Task: estimate the r²SCAN+rVV10 result for InBr (space group Cmcm).
Answer: volumetric mass density 5.20 g/cm^3, decomposition energy ΔE_d (compound minus competing phases) -19 meV/atom and cohesive energy of the solid 2.81 eV atom⁻¹
As measured, InBr (Cmcm) has a density of 4.98 g/cm³.

Task: estimate the r²SCAN result for NdMn6Ge6 (space group P6/mmm).
Answer: volumetric mass density 7.78 g/cm^3, decomposition energy ΔE_d (compound minus competing phases) 88 meV/atom and Fermi-level density of states 0.35 per eV per atom

Task: estimate the r²SCAN result for TaGaO₃ (space group R3̄, no. 148).
Answer: volumetric mass density 6.01 g/cm^3, decomposition energy ΔE_d (compound minus competing phases) 187 meV/atom and cohesive energy of the solid 6.19 eV atom⁻¹

Task: estimate the GGA-PBEsol result for Mn₂SrO₄ (space group Ama2, no. 40).
Answer: volumetric mass density 5.38 g/cm^3

Task: estimate the r²SCAN result for Ga₈Y₃ (space group P6/mmm, no. 191) (no spin).
Answer: volumetric mass density 5.82 g/cm^3, cohesive energy of the solid 3.68 eV atom⁻¹ and Fermi-level density of states 0.468 per eV per atom

Q: What does r²SCAN+rVV10 give for perovskite calcium manganate (space group Pnma, no. 62)?
A: The volumetric mass density is 4.68 g/cm^3, the decomposition energy ΔE_d (compound minus competing phases) is -9 meV/atom and the cohesive energy of the solid is 5.54 eV atom⁻¹.

Task: estimate the r²SCAN result for alpha-niobyl phosphate.
Answer: volumetric mass density 4.00 g/cm^3 and cohesive energy of the solid 6.12 eV atom⁻¹

Q: What does r²SCAN+rVV10 give for distorted 1T-niobium(IV) telluride?
A: The volumetric mass density is 7.23 g/cm^3, the decomposition energy ΔE_d (compound minus competing phases) is -53 meV/atom, the cohesive energy of the solid is 4.47 eV atom⁻¹ and the Fermi-level density of states is 0.36 per eV per atom.
As measured, it has a density of 7.6 g/cm³.

Q: What does r²SCAN give for Co₆Y (space group P4₂/mnm, no. 136)?
A: The volumetric mass density is 7.88 g/cm^3, the decomposition energy ΔE_d (compound minus competing phases) is 37 meV/atom, the cohesive energy of the solid is 4.69 eV atom⁻¹ and the Fermi-level density of states is 0.48 per eV per atom.

Q: What does r²SCAN give for ZnNi₇Ca₂B₂ (space group R3̄m, no. 166)?
A: The volumetric mass density is 6.35 g/cm^3, the decomposition energy ΔE_d (compound minus competing phases) is 90 meV/atom, the cohesive energy of the solid is 4.44 eV atom⁻¹ and the Fermi-level density of states is 0.19 per eV per atom.

Task: estimate the r²SCAN result for Li2CuTiO4 (space group I-4m2).
Answer: volumetric mass density 4.40 g/cm^3, decomposition energy ΔE_d (compound minus competing phases) 81 meV/atom and cohesive energy of the solid 5.15 eV atom⁻¹

Task: estimate the r²SCAN+U result for ferrous fluoride (space group P3̄1m, no. 162).
Answer: volumetric mass density 4.30 g/cm^3 and decomposition energy ΔE_d (compound minus competing phases) 52 meV/atom
In the lab, FeF2 (rutile, P42/mnm) shows a density of 4.28 g/cm³.

Task: estimate the r²SCAN+rVV10 result for SnNa₂Se₃ (space group P2₁/c, no. 14).
Answer: volumetric mass density 4.07 g/cm^3, decomposition energy ΔE_d (compound minus competing phases) 28 meV/atom and cohesive energy of the solid 3.23 eV atom⁻¹
Measurements on SnNa2Se3 (monoclinic) find a density of 3.92 g/cm³ (experimental density).

Task: estimate the r²SCAN+rVV10 result for NaAsSe2 (space group Cc).
Answer: volumetric mass density 4.12 g/cm^3, decomposition energy ΔE_d (compound minus competing phases) -34 meV/atom and cohesive energy of the solid 3.04 eV atom⁻¹

Q: What does r²SCAN give for Os₂Sc₇Te₂ (space group Imm2, no. 44) (no spin)?
A: The volumetric mass density is 6.52 g/cm^3, the cohesive energy of the solid is 5.17 eV atom⁻¹ and the Fermi-level density of states is 0.889 per eV per atom.

Task: estimate the r²SCAN result for GeIrO4 (space group I41md).
Answer: volumetric mass density 9.07 g/cm^3 and cohesive energy of the solid 5.08 eV atom⁻¹